{"formula": "sodium monophosphide (NaP)", "sg": "P212121", "case": "(001) face, 10.0 Å thick", "xc": "r2SCAN+rVV10", "computed band gap [eV]": 1.40}